Within Meep, on r2SCAN with the gap of HSE06, Sr3MoN4 [C2/c] (gap: HSE06, wavelength: 193, period: 100, width: 30, height: 240) is found to have an extinction ratio of the wire grid at 193 nm of 59.2 dB and a WGP transmission T (λ = 193 nm) of 12 %.